First-principles data

[DFT-r2SCAN] Sn2CdBeSbAs3 [Cm]: mean distance from As to its nearest neighbour = 2.274 Å, mean distance from Sb to its nearest neighbour = 2.450 Å